DFT results

1. W diffusion along the Σ13 (31-40)[0001] symmetric tilt grain boundary in hcp Ru: r2SCAN (remark: this method missed its lab check) activation energy for diffusion along [0001] (including any defect formation energy) 3.02 eV, activation energy for diffusion along [57̄20] (including any defect formation energy) 3.08 eV